Calculated properties

sodium silver bismuth chloride NaAgBi<sub>2</sub>Cl<sub>8</sub>, freestanding sheet; PBEsol+D3(BJ) (remark: doubtful: it includes the strain energy of another functional's geometry); energy of mixing from AgBiCl4 and NaBiCl4 as such sheets 1.146 meV/atom